Computed values

| compound | symmetry | system | method | remark | result |
|---|---|---|---|---|---|
| HfInPd$_{2}$ | P4/mmm, #123 | using the Pd$_{2}$InAl cell parameters | DFT-r2SCAN | without LO-TO splitting | highest Γ-point phonon frequency 186 cm^-1 |
| YSr$_{2}$ | I4/mmm, #139 | using the Sr$_{2}$Ca cell parameters | OFR2 | - | calculated electronic band gap 0.00 eV |